PBE run on Ni2SeO in P4/mmm, #123, at a pressure of 5 GPa finished: computed band gap Eg = 0.0 eV
PBE0 run on HfSiN2O in Cm, #8, using the GeSiN2O cell parameters finished: computed band gap Eg = 5.4 eV
GW (G0W0@PBE) run on InAlSb2 in P3m1 finished: computed band gap Eg = 0.7 eV
PBEsol+D3(BJ) run on Sn2CSiO8 in C2, +1% biaxial strain in the (100) plane finished: computed band gap Eg = 2.4 eV
HSE06@PBE run on KAu2Br3 in Cmcm, #63 finished: computed band gap Eg = 3.5 eV
HSE06@PBE run on PbHfSi2O8 in Imm2, #44 finished: computed band gap Eg = 3.2 eV
PBEsol run on Ti3AlC in Pm-3m, #221 finished: computed band gap Eg = 0.0 eV
PBE run on Fe3Ag in Pm-3m, #221 finished: computed band gap Eg = 0.0 eV
PBE run on In2Al4AsPSb4 in P3m1, +3.38% shear strain between [1-100] and [11-20] finished: computed band gap Eg = 0.0 eV
r2SCAN+D4 run on Mg3SSe2 in P-6m2, #187 finished: computed band gap Eg = 2.4 eV
r2SCAN+rVV10 run on NiP2GeSe6 in C2, #5 finished: computed band gap Eg = 0.5 eV
LDA+SOC run on In3SbP2 in I-4m2, #119, (110) biaxial strain, ε = -0.5% finished: computed band gap Eg = 0.0 eV